Simulation summary

According to r2SCAN+D3(BJ), an arsenic dopant on a sulfur site (As_S) (site 7 of 7) in trigonal ordered WS1.75Se0.25 [#156] (sublattice concentration 1/21) has a lattice parameter a of 3.195 Å, a length of lattice vector c of 24.76 Å, an average distance from the dopant site to its 3 nearest neighbors of 2.532 Å and a relative change in volume per atom of -0.103 %.
At the DFT (PBE) level, a nitrogen dopant on an oxygen site (N_O) (4-fold site) in rhombohedral CdSnO3 [#155] (N doping level: 8.33%) shows a net spin magnetisation per cell of 1.002 μ_B and a largest atomic spin magnetic moment of 0.747 μ_B.
At the revPBE level, monoclinic ordered Al1.5Ga0.5O3 [#8] (remark: doubtful: it includes the strain energy of another functional's geometry) shows a mixing enthalpy with respect to C2/m Al2O3 and C2/m Ga2O3 of 19.53 meV atom⁻¹.
At the MACE-MPA-0 (machine-learned potential) level, rhombohedral Pt3PdBi8 [#148] shows a cell volume per atom of 26.6 Å³ per atom.